Calculated properties

Zr2GaN in R-3m, no. 166 by HSE06 hybrid DFT => volume 16 Å³/atom
D022 TiAl3 by DFT-LDA => formation energy -0.4 eV/atom; vs expt.: formation enthalpy -145.2 kJ/mol (from fcc Al and alpha-Ti)
Ba2GaNbO6 in Fm-3m, +3% biaxial strain in the (111) plane by r2SCAN meta-GGA => static dielectric constant 66
MgMn2NAs in Cmcm, no. 63 by GGA-PBEsol => density of states within about 0.2 eV of the Fermi level 0.886 states/eV per atom
Sr2Pb2Ge2Sb3As in Cm, no. 8 by LAK (remark: doubtful: it includes the strain energy of another functional's geometry) => energy of mixing from Sr2Ge4Sb3As and Sr2Pb4Sb3As in the Cm structure 34.83 meV/atom
Sc2TiTe4 in Cmmm, no. 65 by HSE06 hybrid DFT => volume 28 Å³/atom
Hf2ZnN in P63/mmc, no. 194, at 3 GPa by r2SCAN meta-GGA => lowest optical phonon at the zone centre (negative if imaginary) 49.29 cm⁻¹
CrCo2 in Immm, no. 71 by AM05 => net magnetic moment 0.3 μB/atom